First-principles data

BaFe2P2O8 (P-1) by PBE+U → formation energy -2.65 eV per atom